compound & symmetry & system & theory & mean density of states in a window of roughly ±0.4 eV centred on E$_{F}$ [states/eV per atom] \\
\hline
ZrTi3Si4 & Pm & neutral Zr-on-Ti antisite (site 2 of 3), 32-atom cell & r²SCAN & 0.352 \\
TiNbH$_{4}$ & #166 & neutral Nb$_\text{Ti}$, 24-atom cell & revPBE & 0.361 \\
ScInGa$_{2}$Se$_{6}$ & #164 & As$_\text{Se}$ (next to 3 Ga), 1 in 18 & GGA-PBE & 0.289 \\
Zr$_{2}$Ta$_{3}$C$_{5}$ & #12 & Pb$_\text{Ta}$ (site 1 of 2), 11.1% Pb & GGA-PBEsol & 0.283 \\
TaSiC$_{2}$ & #186 & - & GGA-PBE & 0.353 \\
Si$_{5}$C & #187 & Sn$_\text{Si}$ (site 3 of 5), 1 in 30 & SCAN & 0.129 \\
LaCu$_{2}$Ge$_{2}$ & #139 & Si$_\text{Ge}$, 25% Si & DFT-LDA & 0.257 \\
TaSn$_{2}$S$_{5}$Se & - & sheet & r²SCAN & 0.193 \\